Computed values

Tl3InZr2O10 [P21/m] by r²SCAN => volume 13.7 A^3/atom
CaAl2SiN4 [P21] by r²SCAN => volume 11.5 A^3/atom